hybrid DFT (HSE06) predicts that LiAg$_{2}$SbTe$_{4}$ (I$\bar{4}$2m, tetragonal) has a calculated E$_{gap}$ of 0.7 eV.

r²SCANh predicts that GeHF$_{3}$ (P6$_{3}$, hexagonal) (at 8 gigapascals) has a calculated E$_{gap}$ of 8.5 eV.

vdW-DF gives cubic perovskite BiFeO$_{3}$ (remark: not the ground state) a calculated E$_{gap}$ of 0.0 eV.

PBEsol+DMFT gives Au$_{5}$Ni$_{4}$ (I4/mmm, tetragonal) (lattice parameters set to Pd$_{4}$Au$_{5}$ values) a calculated E$_{gap}$ of 0.0 eV.

hybrid DFT (HSE06) predicts that GeC (P3m1, trigonal) (lattice parameters set to SiC values) has a calculated E$_{gap}$ of 2.8 eV.

PBE0 predicts that ZnCu$_{2}$SiSe$_{2}$Te$_{2}$ (C2, monoclinic) has a calculated E$_{gap}$ of 2.0 eV.

hybrid DFT (HSE06) predicts that ordered Ca$_{2}$Sn$_{0.5}$Ge$_{0.5}$Se$_{3}$ (C2/m, monoclinic) has a calculated E$_{gap}$ of 1.8 eV.

PBE0 predicts that ZnPb$_{4}$Se$_{3}$Te$_{2}$ (R$\bar{3}$m, rhombohedral) has a calculated E$_{gap}$ of 1.2 eV.

revM11 predicts that Te$_{2}$Se (P6$_{3}$mc, hexagonal) has a calculated E$_{gap}$ of 4.3 eV.

HSE06+D3 gives KSbI4 (C2/m) (-0.75% biaxial strain in the (100) plane) a calculated E$_{gap}$ of 2.1 eV.

hybrid DFT (HSE06) predicts that Cd7Cu (Fmmm) (on the lattice of Ag7Cu) has a calculated E$_{gap}$ of 0.0 eV.

DFT (PBEsol) predicts that VNi2Si (P21/m) (at 20 GPa) has a calculated E$_{gap}$ of 0.0 eV.

optB88-vdW predicts that ZrPb$_{2}$O$_{2}$Se$_{2}$ (I4/mmm, tetragonal) has a calculated E$_{gap}$ of 1.2 eV.

DD-r²SCANH predicts that C6H12N2PdS4 (P-1) has a calculated E$_{gap}$ of 4.6 eV.

hybrid DFT (HSE06) predicts that GeSe2 (P41212) has a calculated E$_{gap}$ of 1.9 eV. Measurements on GeSe2 (amorphous) find an optical gap of 2.1 eV (298 K).

hybrid DFT (HSE06) predicts that NiPtFe$_{2}$N (P4/mmm, tetragonal) (at 5 gigapascals) has a calculated E$_{gap}$ of 0.0 eV.